Calculated properties

Within rev-vdW-DF2//r2SCAN+rVV10, the etch step *PtCl + *Cl → PtCl2(g) (the Pt is an adatom, and takes Cl from the terrace) on Pt(111) whose terrace holds 3.7 Cl atoms per nm² (simulation cell with a 1.07 nm² cross-section parallel to the surface) (remark: not checked against measurements; a higher saddle may lie on the way; its electronic state is in doubt; the open-shell product is less sure; the saddle may be that of another motion) is found to have an overall barrier (largest rise from any state to a later one, desorption included) of 2.99 eV.
Within rev-vdW-DF2, outward diffusion of H at the ferromagnetic Co(0001) surface (H areal density 2.1 nm⁻², from the energetically preferred site 2.15–4.3 Å below the surface to that in the top 2.15 Å) is found to have an overall barrier (without zero-point energy) of 0.65 eV, a zero-point correction to the barrier of 0.04 eV and a rate prefactor (300 °C) of 9.1e+12 s⁻¹.